Simulation summary

Within HSE06, Ag4SiGeSe2Te4 (Cm) is found to have an alloy formation enthalpy from the Cmc21 parent compounds Ag2GeSeTe2 and Ag2SiSeTe2 of -0.824 meV/atom.